When the recoil ejection of HfF from the surface of fluorinated monoclinic HfO2(001), with 7.6 bridging F per nm², then modified (added HF: 0.9 per nm²) (kick along the outward normal to the group HfF as a whole, which has 4 Hf-O and 2 Hf-F bonds to the surface and whose Hf lies 1.74 Å below the highest atom, 1.06 nm² cell at 0 K) is calculated with r2SCAN molecular dynamics (remark: not checked against measurements; may be off, as the trajectory didn't conserve energy well), the outward kinetic energy left to the HfF3(OH) once it has escaped (estimated after a recoil of 14.12 eV) is 1.75 eV.